compound, system, functional, ionization potential [eV]
WTe2, "sheet, two layers, turned 180°, Te over W", DFT-LDA, 4.9